Simulation summary

| compound | symmetry | theory | result |
|---|---|---|---|
| TlNpO4 | C2/c | DFT (r2SCAN) | net moment 0.00 μB per atom |
| NiV2S6 | C2/m | r2SCAN+rVV10 | colour CIELAB (L*) 69; colour CIELAB (a*) 2; colour CIELAB (b*) 1; colour CIELAB (C*) 3 |